Calculated properties

Hf5ReOs4 (space group R-3m) | DFT (r2SCAN) | electrical resistivity at 300 K 3.5 micro-ohm cm
tetragonal yttrium oxide fluoride (space group P4/nmm) | DFT (r2SCAN) | shear modulus G 57 GPa | Young modulus 150 GPa
Sc2Pt6B (scandium platinum boride) (space group Fm-3m) | DFT (PBEsol) | net magnetization 0.00 μ_B/atom
intermetallic Li2MgGa (space group F-43m), wavelength: 633, thickness: 10 | DFT (PBEsol) | polarization-dependent reflectance difference (633 nm) 0 points
Al2GeSiTe2 (space group R3m) | hybrid DFT (HSE06) | calculated E_g 1.47 eV
Na2N (sodium nitride) (space group Cmm2) | rev-vdW-DF2 | atomic volume 27.1 Å³/atom
Ge7Li17Mg5Pd7Te4 (space group R3m) | r2SCAN+rVV10 | polarization-dependent reflectance difference (633 nm) 0 points | color coordinate difference a* − b* 34
ErNiO3 (space group P21/c) | Boltzmann equation in r2SCAN+U | relative coherence contribution to the lattice thermal conductivity at room temperature (r2SCAN+U) 7 % | κ_L,max/κ_L,min at room temperature from the r²SCAN+U phonon BTE 1.15 | mean phonon Γ/ω (r2SCAN+U, 300 K) 1.7 %
YNiZnSi2 (yttrium nickel zinc silicide) (space group I-4m2) | DFT (PBEsol) | atomic volume 15.3 Å³/atom
Na2S4Se (space group Pnma) | DFT (r2SCAN) | bulk modulus B 18 GPa
Al2Ca4Ge2O12 (space group P1) | r2SCAN+rVV10 | atomic volume 10.8 Å³/atom
As2Bi2Cs5In2Rb (space group Cm) | r2SCAN+rVV10 | net magnetization 0.00 μ_B/atom
iridium monoboride(21-30) slab (space group P-6m2) | DFT (r2SCAN) | surface energy 2.17 J m-2
P2S6Tb7 (space group Fm-3m) | DFT (r2SCAN) (remark: 4f moments left out) | net magnetization 0.00 μ_B/atom
La2Pd3Si5 (lanthanum palladium silicide) (space group Ibam) | DFT (r2SCAN) | mass density 6.77 g/cc | energy relative to competing phases -30 meV/atom | cohesive energy E_c 5.22 eV/atom | D(E_F) 0.26 per eV per atom
Zn2Ga2Te3 (space group I41/amd) | r2SCAN+rVV10 | net magnetization 0.00 μ_B/atom
TaW2Re (space group Fm-3m) | hybrid DFT (HSE06) | net magnetization 0.00 μ_B/atom
TiVO4 (titanium vanadium oxide) (space group Pc) | r2SCAN+U | max. atomic moment 0.75 μB | volume magnetization μ_0M 0.19 T | min(E_non-FM) − E_FM 1 meV per magnetic atom
CuHgZnAlSe4 (space group I-4), temperature: 300 | DFT (r2SCAN) | c-axis κ_lat at room temperature from first-principles Boltzmann transport (r²SCAN) 1.84 W/(m·K)
ScNi2B2C (space group I4/mmm) | DFT (PBEsol) | logarithmically averaged phonon energy ħω_log 23.4 meV | intrinsic London penetration depth 61 nm | intrinsic coherence length ξ_0 19 nm | superconducting gap variation over the Fermi surface 75 % | λ_ep⟨(ħω)²⟩ 1223 meV²
Fe8GeTe7 (space group P4mm) | DFT (r2SCAN) | atomic volume 24.4 Å³/atom
AgCu2Sc3Se6 (silver copper scandium selenide) (space group P2/m), (1 1 -6) surface plane | DFT (r2SCAN) | surface energy 0.40 J m-2
CuSc6S8 (copper scandium sulfide) (space group Fm-3m) | DFT (r2SCAN) | width of the photon-energy interval showing hyperbolic behaviour 0.00 eV | C* 15 | CIELAB lightness 49 | redness (a*) 15 | CIELAB yellow-blue coordinate b* 3 | lowest plasma energy E_p over electric-field directions 4.04 eV
AsS4Th6 (space group C2/m) | DFT (r2SCAN) | lowest plasma energy E_p over electric-field directions 2.27 eV | second-highest principal plasma energy divided by the highest 0.69 | flat-surface absorptance averaged over the solar spectrum 36 % | visible light transmittance of a film 10 nm thick 45 % | plasmonic quality factor −ε_1/ε_2 at 633 nm 1.00 | reflectivity at 633 nm 68 %